## hexagonal Hf$_{4}$GeC$_{2}$Bi [P$\bar{6}$m2], neutral nitrogen interstitial (N$_{\mathrm{i}}$), supercell size: 32 atoms
r2SCAN+SOC results
density of states N(E) averaged over approximately E$_{F}$ ± 0.4 eV: 0.357 states/eV per atom

## tetragonal Sn$_{2}$Au$_{2}$Sr [P4/nmm]
rMS-RPBEl results
remark: doubtful: it includes the strain energy of another functional's geometry
ΔE$_{f}$: -0.6 eV atom⁻¹

## Rb2LiRhBr6 [P-3m1], (10-10) surface, 12.6 Å film
HSE12s+SOC results
theoretical E$_{gap}$: 3.3 eV

## tetragonal ZnMg$_{5}$ (110) surface [P4/mmm], thickness t = 11.2 Å
r²SCAN results
density of states N(E) averaged over approximately E$_{F}$ ± 0.2 eV: 0.464 states/eV per atom

## orthorhombic AlCr$_{5}$ [Cmmm]
SevenNet-l3i5 (machine-learned potential) results
volume per atom: 12 Å^3/atom

## CuH [P63mc], (11-20) surface, 5.7 Å film
PBEsol results
distance between the top and bottom atomic planes of the slab: 4.662 angstrom
shortest interatomic distance: 1.674 angstrom

## hexagonal IrRu (11$\bar{2}$0) surface [P$\bar{6}$m2], thickness t = 6.8 Å
r2SCAN+SOC results
density of states N(E) averaged over approximately E$_{F}$ ± 0.2 eV: 1.347 states/eV per atom

## monoclinic silver(II,III) oxide (010) surface [P2$_{1}$/c], thickness t = 13.8 Å
PBEsol results
work function φ: 6.1 eV